Compound & Case & Functional & Remark & Result \\
\hline
gas-phase reaction Cu(hfac)2 + NH3 → Cu(NH2)(hfac) + Hhfac & hfac: hexafluoroacetylacetonato & ωB97M(2)//PBE0-D3(BJ) & not checked against measurements & reaction enthalpy ΔH$_{r}$ at T = 298 K 103.1 kJ/mol \\
the gas-phase reaction MoF6 + NH3 → MoF5(NH2) + HF & - & PBE0-D3(BJ) & not checked against measurements & reaction enthalpy ΔH$_{r}$ at T = 298 K 25.1 kJ/mol; reaction entropy at 298 K and 1 bar 10 J/(mol K) \\
gas-phase reaction GaCl2(OtBu) → GaCl2(OH) + Me2C=CH2 & - & ωB97M(2)//PBE0-D3(BJ) & not checked against measurements & reaction enthalpy ΔH$_{r}$ at T = 298 K 65.0 kJ/mol \\
gas-phase reaction Hf(N(CH3)2)3Cp + Si(OH)(NH2)3 → Hf(OSi(NH2)3)(N(CH3)2)2Cp + HN(CH3)2 & second reactant: a molecular model of a silanol on nitride; surface modeled: silicon nitride & PW6B95-D3(BJ)//ωB97X-D3(BJ) & not checked against measurements & enthalpy change of the reaction at 298 K -93.9 kJ/mol \\